Calculations on polar orthorhombic (Pca21) HfO2 with Y on 12.5% of the cation sites and compensating vacancies on 3.12% of the O sites ((001) film at -2% biaxial strain, one quasi-random Hf28Y4O62 cell, uniform polarization reversal with oxygen crossing the cation planes, through Pbcm) with LDA (remark: the same calculation in r2SCAN+rVV10 missed its lab check; real films switch at far lower fields) yield a forward intrinsic coercive field (maximum-slope estimate from the switching path) of 25.5 MV/cm and an intrinsic coercive field from max. dE/dP along the path, backward switching of 18.9 MV/cm.
Calculations on an O atom (bonded to 3 Zr at 1.96 to 2.27 Å; 1.7 Å from the defect's centre; 0.5 Å into the amorphous ZrO2 from the interface) at an O vacancy (charge +2; 0.9 Å into the amorphous Al2O3 from the interface) in a stack of non-crystalline ZrO2 layer over a non-crystalline Al2O3 underlayer with HSE06 (remark: one small model of the interface; includes a wider rearrangement of the stack; atoms move off their sites) yield an oxygen partial atomic charge (IAO scheme, ground state) of -0.74 e.
Calculations on an O atom (bonded to 2 Ga and 1 Zn; 2.81 Å from the defect) at an O vacancy (charge 0; the missing O was bonded to 3 Ga; nearest metals Ga at 1.4 Å, Ga at 1.6 Å, Ga at 2.0 Å, Zn at 3.4 Å and Ga at 3.5 Å) in amorphous oxide of Ga and Zn in the atomic ratio 2:1 with r2SCAN (remark: such values missed their lab check; a learned potential made the glass) yield a ¹⁷O quadrupolar coupling constant C_Q of 5.91 MHz and a η_Q of 0.40.
With HSE06, we obtain for a complex of a vacant Mg site and a substitutional Na impurity at the Mg site in periclase (MgO) (charge 0, spin 3/2, about Cs symmetry, nucleus: O with 6 Mg at 2.07 to 2.14 Å, 5.83 Å from the atom with the most spin) a site-projected net spin of p character (PAW sphere) of 0.029 electrons.
With r2SCAN, we obtain for an O atom (bonded to 3 Ga at 1.82 to 1.89 Å) in Ga2O3 in the amorphous state (pristine, quenched model 7) (remark: such values missed their lab check; a learned potential made the glass) a ¹⁷O quadrupolar coupling constant C_Q of 5.46 MHz and a η_Q of 0.25.
Calculations on a near-interface interstitial H atom in the pseudomorphic Al0.5Ga0.5N-on-GaN(0001) stack (2.7 Å into the GaN from interface 1, the Ga face, (0001), of GaN against Al0.5Ga0.5N, bonded to 1 N at charge +1, bonded to 3 Ga at charge -1, Fermi level at the VBM of GaN, against H2 molecules) with HSE06 (remark: one site in one model; its depth differs with its charge; not checked against measurements) yield a formation energy of the -1 charge state of 5.01 eV.
Calculations on the cleavage of the Y–O bond by H3PO4 in water for the Y(OH)2(H2O)-OY(OH)2(H2O) cluster model of Y2O3 (3 additional explicit water molecules, 1 M etchant, pathway in which the metal first binds the incoming group) with ωB97M-V/SMD//B3LYP-D4 (remark: this method missed its lab check; the metal has fewer neighbors than in many solids, so may react far more easily than its film; the metal may hold too few waters; ωB97M-V's barriers on metals are below measured ones; forms with a further bridge, which can be much lower, were left out) yield a Gibbs energy of activation at 25 °C taken as the largest increase from the reactants or any preceding minimum on or off the reaction path of 46.8 kJ/mol and a per-bond log10 TST rate (rate in s⁻¹) for 1 M etchant at T = 25 °C of 4.6.
Calculations on an O atom (bonded to 1 In, 1 Ga and 2 Zn; 3.23 Å from the defect) at an O vacancy with one H 2.6 Å away (charge -1; as H on metal; the missing O was bonded to 1 In, 1 Ga and 1 Zn; the metals nearest to the vacant site are In at 1.5 Å, Ga at 1.6 Å, Ga at 2.6 Å, Ga at 3.5 Å and Ga at 3.6 Å) in InGaZnO4 in the amorphous state with LAK on r²SCAN geometries (remark: such values missed their lab check; a learned potential made the glass; the structure isn't a minimum in HSE06; metals trap two of the electrons, and in HSE06 such forms are almost never as stable as charge +1) yield a ¹⁷O quadrupolar coupling constant C_Q of -2.33 MHz.
Calculations on the reaction Hf-O + HCl → Hf-Cl + H-O of one molecule with one Hf-O bond in amorphous Hf2Si2O5N2 (at one 2.33 Å bond picked as typical, with the attacked Hf bonded to 5 O and 3 N, and the leaving O to 1 Si and 2 Hf at angles of 92° and 100° to the bond) with PBE0-D3(BJ) on r²SCAN+rVV10 geometries (remark: a learned potential made the glass; the molecule falls apart with no barrier) yield a calculated Γ-point electronic gap of the cell in the reaction's final state of 5.16 eV.
Calculations on HfO2 in the polar orthorhombic (Pca2₁) phase with anion-site C (3.12%) and compensating vacancies on 3.12% of the O sites (Hf32C2O60 supercell, cell shape and volume relaxed to zero stress) with HSE06 (remark: not checked against measurements) yield a unit-cell parameter a of 5.238 Å, a cell length b of 5.004 Å and a c-axis lattice parameter of 5.094 Å.
Calculations on Si-H bond oxidation of an edge SiH-H on an H-terminated ten-silicon cage cluster representing Si(100), by aqueous H2O2 with HF (concerted oxidation pathway, 3 extra explicit waters, 1 mol L⁻¹ pre-associated etchant) with ωB97M-V/SMD//B3LYP-D4 (remark: this method missed its lab check) yield a ΔG_RC relative to isolated reactants (T = 25 °C) of 25.7 kJ/mol, a Gibbs energy barrier at 25 °C measured from the free reactants (Si-H and O-O bond scission, Si-O and H-O bond formation, transfer of 4 H) of 138.1 kJ/mol and a ΔG of the product complex vs. separated reactants (25 °C) of -392.3 kJ/mol.
With r²SCAN on HSE06 geometries, we obtain for Ga on Hf's site next to Ta on Hf's site in HfZrO4 [Pc] (polar orthorhombic phase, Hf and Zr in alternate (001) planes, charge +1, spin 1/2, about C1 symmetry, nucleus: O with 2 Hf at 2.03 to 2.23 Å and 1 Zr at 2.15 Å, 2.61 Å from the atom with the most spin) (remark: a lower, rearranged state exists; in a test radical the isotropic part was over 25% off the all-electron value) an isotropic ¹⁷O hyperfine constant A_iso of -19.5 MHz and a uniaxial hyperfine constant b of the oxygen-17 nucleus (A∥ = a + 2b) of -16.8 MHz.
With r²SCAN+rVV10, we obtain for the reaction O-SiH(NMe2)2* + NH3 → O-Si(NH2)(NMe2)2* + H2 (co-reactant's ligand exchange; following O-H* + SiH(NMe2)3 → O-SiH(NMe2)2* + HNMe2; the grafted Si is bonded to one O of the surface) on (101) surface of α-cristobalite SiO2 with 4.9 Q³ silanols per nm² (cell area 1.63 nm²) a vacuum-aligned highest occupied eigenvalue of the initial slab of -5.45 eV, an energy of the slab's lowest unoccupied state relative to the vacuum level before reaction of -1.02 eV and a surface-normal dipole of the simulation cell at the TS minus that of the surface before reaction (positive outwards) of 0.36 e Å.
With BEEF-vdW + harmonic transition-state theory on rescaled rev-vdW-DF2 geometries and vibrations, we obtain for inward diffusion of B at the Si-terminated (011) facet of MnP-type RhSi (lattice setting b < a < c, 1.3 × 10¹⁴ B atoms/cm², initial state the most stable site at depth ≤ 2.15 Å, final state the most stable site at depth 2.15–4.3 Å) (remark: not checked against measurements; metastable, as a structure with a displaced host atom lies lower) a lg(k/s⁻¹) at 200 °C of -1.6, a lg(k/s⁻¹) at 300 °C of 0.9 and a lg(k/s⁻¹) at 400 °C of 2.7.
Calculations on an O atom (bonded to 2 In and 2 Ga; 2.60 Å from the defect) at an O vacancy holding two H (charge 0; as two H on metals; the missing O was bonded to 1 In and 2 Ga; nearest metals Ga at 1.8 Å, In at 2.2 Å, Ga at 2.4 Å, Ga at 3.4 Å and Ga at 3.8 Å) in a-InGaZnO (In:Ga:Zn = 2:3:1) with r2SCAN (remark: such values missed their lab check; a learned potential made the glass) yield a ¹⁷O quadrupolar coupling constant C_Q of 2.31 MHz and a η_Q of 0.69.
With HSE06-D3(BJ)//r²SCAN+rVV10, we obtain for the etch step *Al + *NH + HF(g) + NH3(g) → *Al-F + *NH-H + NH3(g) (HF splitting its H-F bond over Al and NH, with NH3 as the proton's relay) on AlN(10-10) with each surface Al terminated by one F and each surface N by one H (cell area 0.93 nm²) a calculated HOMO–LUMO gap of the thin slab before the step, including surface states of 6.05 eV, a pre-reaction highest occupied energy level of the slab with respect to vacuum of -9.18 eV and a slab LUMO energy vs. vacuum before the reaction step of -3.14 eV.